According to HSE06, interstitial hydrogen in amorphous indium gallium oxide (In:Ga = 1:1) (180-atom cell, configuration 1, Fermi energy at the conduction band edge, ½H2 reference) (remark: a learned potential made the glass; the activation energy is too high, to judge by measurements) has a formation plus migration energy for long-range diffusion, from the lowest-energy site, charge state +1 of 0.13 eV.

At the HSE06 (relaxed in HSE06) level, interstitial hydrogen in amorphous indium gallium oxide (In:Ga = 1:2) (180-atom cell, configuration 1, Fermi energy at the conduction band edge, ½H2 reference) (remark: a learned potential made the glass; the activation energy is too high, to judge by measurements) shows a formation plus migration energy for long-range diffusion, from the lowest-energy site, charge state +1 of 0.55 eV.

According to HSE06, interstitial hydrogen in amorphous tin zinc oxide (Sn:Zn = 1:1) (155-atom cell, configuration 3, Fermi energy at the conduction band edge, ½H2 reference) (remark: a learned potential made the glass; the activation energy is too high, to judge by measurements on In-Ga-Zn oxides) has a formation plus migration energy for long-range diffusion, from the lowest-energy site, charge state +1 of 0.01 eV.

At the DD-PBE0 level, interstitial H in amorphous In-Ga-Mg oxide (In:Ga:Mg = 1:1:1) (154-atom sample no. 3, Fermi level at the conduction band minimum, against ½H2) (remark: a learned potential made the glass; the activation energy is too high, to judge by measurements on In-Ga-Zn oxides) shows a formation plus migration energy for long-range diffusion, from the lowest-energy site, charge state +1 of 1.35 eV.

At the DD-PBE0 level, interstitial H in amorphous In-Sn oxide (In:Sn = 5:1) (mean over samples, Fermi level at the conduction band minimum, against ½H2) (remark: a learned potential made the glass; the activation energy is too high, to judge by measurements on In-Ga-Zn oxides) shows a formation plus migration energy for long-range diffusion, from the lowest-energy site, charge state +1 of -0.10 eV.

At the DD-PBE0 level, a-In-Si-Zn-O (In:Si:Zn = 3:1:2) containing an H_i defect (145-atom cell, configuration 5, Fermi energy at the conduction band edge, ½H2 reference) (remark: a learned potential made the glass; the activation energy is too high, to judge by measurements on In-Ga-Zn oxides) shows a formation plus migration energy for long-range diffusion, from the lowest-energy site, charge state +1 of 0.57 eV.

At the r2SCAN level, interstitial hydrogen in amorphous gallium zinc oxide (Ga:Zn = 1:2) (156-atom cell, configuration 6, Fermi energy at the conduction band edge, ½H2 reference) (remark: a learned potential made the glass; the activation energy is too high, to judge by measurements) shows a formation plus migration energy for long-range diffusion, from the lowest-energy site, charge state +1 of 0.31 eV.

At the HSE06 level, a-In-Ga-Zn-O (In:Ga:Zn = 10:1:1) containing an H_i defect (177-atom cell, configuration 2, Fermi energy at the conduction band edge, ½H2 reference) (remark: a learned potential made the glass; the activation energy is too high, to judge by measurements) shows a formation plus migration energy for long-range diffusion, from the lowest-energy site, charge state +1 of -0.29 eV.